DFT results

When Lu4Ba3O9 in R32 is calculated with r2SCAN meta-GGA, the net magnetization is 0.00 μB/atom.